DFT results

* reaction Ir(C2H4)2(acac)* → Ir(CH3C(O)CC(CH3)O)(C2H4)2* + H* on Ir(211) precovered with 7.7 CO per nm², 1.82 nm² cell, acac: acetylacetonate: harmonic transition-state theory on RPBE//rev-vdW-DF2 (remark: may be too fast, as any rise to the separated fragments isn't counted; the reactant is unbound in this method, so this means little) log10 of the rate constant of the forward reaction in s⁻¹ at 200 °C -0.5, log10 of the rate constant of the forward reaction in s⁻¹ at 300 °C 1.8, log10 of the rate constant of the forward reaction in s⁻¹ at 400 °C 3.5
* the reaction SiH2Cl2* → SiH2Cl* + Cl* on Si-terminated C54-TiSi2(111) precovered with 5.9 I per nm², 1.36 nm² cell: harmonic transition-state theory on RPBE//rev-vdW-DF2 (remark: the surface itself rearranges; the layer rearranges into a lower form than its reference; the layer has a lower arrangement that the search missed; counts from the reactant's rearranged layer; the saddle is mainly another motion than the bond's breaking; the reactant is unbound in this method, so this means little) log10 of the rate constant of the forward reaction in s⁻¹ at 200 °C -9.0, log10 of the rate constant of the forward reaction in s⁻¹ at 300 °C -5.5, log10 of the rate constant of the forward reaction in s⁻¹ at 400 °C -3.1
* MoO2I2(a) → MoO2I(a) + I(a) on the Mo(321) surface with a preadsorbed boron density of 16.2 atoms/nm², 1.11 nm² cell: harmonic transition-state theory on RPBE//rev-vdW-DF2 (remark: it may split as it lands; the search may have missed a lower arrangement of the layer; no saddle was found on the path; may be too fast, as any rise to the separated fragments isn't counted) log10 of the rate constant of the forward reaction in s⁻¹ at 200 °C 13.0, log10 of the rate constant of the forward reaction in s⁻¹ at 300 °C 13.1, log10 of the rate constant of the forward reaction in s⁻¹ at 400 °C 13.1
* reaction Cu(P(CH3)3)(acac)* → Cu(acac)* + P(CH3)3* on Al-terminated θ-CuAl2(001) precovered with 16.4 H per nm², 1.83 nm² cell, acac: acetylacetonate: harmonic transition-state theory on r2SCAN+rVV10//rev-vdW-DF2 (remark: the same calculation in rev-vdW-DF2 missed its lab check on clean surfaces' barriers; the surface itself rearranges; a bond is so stretched that an adsorbate may be little more than its pieces; the layer rearranges into a higher form than its reference, and a lower one may exist; an adsorbed state may be short-lived; it may split as it lands; the saddle has no imaginary mode on a rigid slab; may include a further rebuilding of the surface; may be too fast, as any rise to the separated fragments isn't counted) log10 of the rate constant of the forward reaction in s⁻¹ at 200 °C 0.9, log10 of the rate constant of the forward reaction in s⁻¹ at 300 °C 2.9, log10 of the rate constant of the forward reaction in s⁻¹ at 400 °C 4.2
* Mo(C6H6)2* → Mo(C6H6)* + C6H6* on silicon-terminated tetragonal MoSi2(112) with 4.8 preadsorbed H/nm², 1.65 nm² cell: harmonic transition-state theory on r2SCAN+rVV10//rev-vdW-DF2 (remark: the same calculation in rev-vdW-DF2 missed its lab check on clean surfaces' barriers; the path may rise further; only an estimate, as no saddle converged; may be too fast, as any rise to the separated fragments isn't counted) log10 of the rate constant of the forward reaction in s⁻¹ at 200 °C -8.3, log10 of the rate constant of the forward reaction in s⁻¹ at 300 °C -4.7, log10 of the rate constant of the forward reaction in s⁻¹ at 400 °C -2.1, log10 of the unblocked reaction probability per gas-surface encounter at 300 °C (no blocking by the layer) -11.3
* reaction RuCp(CO)2* → Ru(CO)2* + (Cp)* on Ru(10-15): harmonic transition-state theory on RPBE//rev-vdW-DF2 (remark: an adsorbate's ring lies on the surface, and has nearly left its metal) log10 of the rate constant of the forward reaction in s⁻¹ at 200 °C 8.0, log10 of the rate constant of the forward reaction in s⁻¹ at 300 °C 8.8, log10 of the rate constant of the forward reaction in s⁻¹ at 400 °C 9.4
* the reaction AlH(dmap)* → Al(dmap)* + H* on Al-terminated NiAl(100), dmap: 1-dimethylamino-2-propoxide: harmonic transition-state theory on rev-vdW-DF2 (remark: this method missed its lab check on barriers) log10 of the rate constant of the forward reaction in s⁻¹ at 200 °C 9.7, log10 of the rate constant of the forward reaction in s⁻¹ at 300 °C 10.3, log10 of the rate constant of the forward reaction in s⁻¹ at 400 °C 10.8, base-10 logarithm of the per-site reverse rate constant in s⁻¹ at 300 °C and unit coverages 9.5
* the reaction H2* → 2 H* on Rh(111) precovered with 7.9 NH per nm², 1.01 nm² cell: harmonic transition-state theory on RPBE//rev-vdW-DF2 (remark: the layer rearranges into a higher form than its reference, and a lower one may exist) log10 of the rate constant of the forward reaction in s⁻¹ at 200 °C 4.6, log10 of the rate constant of the forward reaction in s⁻¹ at 300 °C 5.8, log10 of the rate constant of the forward reaction in s⁻¹ at 400 °C 6.6, base-10 logarithm of the per-site reverse rate constant in s⁻¹ at 300 °C and unit coverages 10.7, log10 of the unblocked reaction probability per gas-surface encounter at 300 °C (no blocking by the layer) -7.9
* NiSi(010) surface step CH2CN(ad) → CHCN(ad) + H(ad) (Ni/Si-terminated, cell edges b < a < c): harmonic transition-state theory on rev-vdW-DF2 (remark: this method missed its lab check on barriers) log10 of the rate constant of the forward reaction in s⁻¹ at 200 °C 2.2, log10 of the rate constant of the forward reaction in s⁻¹ at 300 °C 4.2, log10 of the rate constant of the forward reaction in s⁻¹ at 400 °C 5.7, base-10 logarithm of the per-site reverse rate constant in s⁻¹ at 300 °C and unit coverages 6.1
* dissociation of adsorbed Hf(CH3) into adsorbed Hf(CH2) and H on the Hf/N-terminated HfN(100) surface: harmonic transition-state theory on r2SCAN+rVV10//rev-vdW-DF2 (remark: the same calculation in rev-vdW-DF2 missed its lab check on barriers; the barrier may be too low, as DFT didn't follow the whole path) log10 of the rate constant of the forward reaction in s⁻¹ at 200 °C 7.4, log10 of the rate constant of the forward reaction in s⁻¹ at 300 °C 8.3, log10 of the rate constant of the forward reaction in s⁻¹ at 400 °C 8.9, base-10 logarithm of the per-site reverse rate constant in s⁻¹ at 300 °C and unit coverages 4.9
* reaction Ru(chd)(CO)3* → Ru(CO)3* + chd* on Al-terminated RuAl(100) precovered with 14.9 Al per nm², 1.61 nm² cell, chd: 1,3-cyclohexadiene: harmonic transition-state theory on rev-vdW-DF2 (remark: this method missed its lab check on clean surfaces' barriers; the surface itself rearranges; the layer is metastable; DFT didn't follow the whole path; may be too fast, as any rise to the separated fragments isn't counted) log10 of the rate constant of the forward reaction in s⁻¹ at 200 °C 8.1, log10 of the rate constant of the forward reaction in s⁻¹ at 300 °C 8.7, log10 of the rate constant of the forward reaction in s⁻¹ at 400 °C 9.2
* reaction Zr(cyclo[CCHCHCHCH])CpCl2* → ZrCpCl2* + cyclo[CCHCHCHCH]* on Al-terminated D023-ZrAl3(110): harmonic transition-state theory on r2SCAN+rVV10//rev-vdW-DF2 (remark: the same calculation in rev-vdW-DF2 missed its lab check on barriers) log10 of the rate constant of the forward reaction in s⁻¹ at 200 °C 8.4, log10 of the rate constant of the forward reaction in s⁻¹ at 300 °C 9.2, log10 of the rate constant of the forward reaction in s⁻¹ at 400 °C 9.7, base-10 logarithm of the per-site reverse rate constant in s⁻¹ at 300 °C and unit coverages 8.3
* reaction Ti(CH3CH(CH3)O)4* + H* → Ti(CH3CH(CH3)O)3* + CH3CH(CH3)OH* on Si/Ti-terminated Ti5Si3(0001): harmonic transition-state theory on r2SCAN+rVV10//rev-vdW-DF2 (remark: the same calculation in rev-vdW-DF2 missed its lab check on barriers; run without spin, with rev-vdW-DF2's change with spin added; the program warned about an electronic state; the saddle is only one stage's, and another may be higher; a much lower path may exist; DFT didn't follow the whole path) base-10 logarithm of the per-site forward rate constant in s⁻¹ at 200 °C and unit coverages -17.7, base-10 logarithm of the per-site forward rate constant in s⁻¹ at 300 °C and unit coverages -12.3, base-10 logarithm of the per-site forward rate constant in s⁻¹ at 400 °C and unit coverages -8.5, base-10 logarithm of the per-site reverse rate constant in s⁻¹ at 300 °C and unit coverages -0.7
* the reaction CHCHC* → CHC* + CH* on Si-terminated HfSi(210) (axes b < c < a): harmonic transition-state theory on optB88-vdW//rev-vdW-DF2 (remark: the same calculation in rev-vdW-DF2 missed its lab check on barriers) log10 of the rate constant of the forward reaction in s⁻¹ at 200 °C -3.2, log10 of the rate constant of the forward reaction in s⁻¹ at 300 °C -0.2, log10 of the rate constant of the forward reaction in s⁻¹ at 400 °C 1.9, base-10 logarithm of the per-site reverse rate constant in s⁻¹ at 300 °C and unit coverages 4.6
* elementary step cyclo[C(CH3)(SiCl2)CHCHCHCH]* → cyclo[C(CH3)(SiCl)CHCHCHCH]* + Cl* on ScSi(010) (Sc/Si termination, lattice parameters c < a < b): harmonic transition-state theory on rev-vdW-DF2 (remark: this method missed its lab check on barriers; the saddle is mainly another motion than the bond's breaking; further bonds break past the saddle) log10 of the rate constant of the forward reaction in s⁻¹ at 200 °C 11.4, log10 of the rate constant of the forward reaction in s⁻¹ at 300 °C 11.7, log10 of the rate constant of the forward reaction in s⁻¹ at 400 °C 11.8
* CH3C(CH2)CH2(ads) → CH3C(CH)CH2(ads) + H(ads) on Al/Cu-terminated η2-CuAl(001) in the b < c < a axis setting: harmonic transition-state theory on optB88-vdW//rev-vdW-DF2 (remark: the same calculation in rev-vdW-DF2 missed its lab check on barriers) log10 of the rate constant of the forward reaction in s⁻¹ at 200 °C 1.4, log10 of the rate constant of the forward reaction in s⁻¹ at 300 °C 3.5, log10 of the rate constant of the forward reaction in s⁻¹ at 400 °C 4.9, base-10 logarithm of the per-site reverse rate constant in s⁻¹ at 300 °C and unit coverages 5.1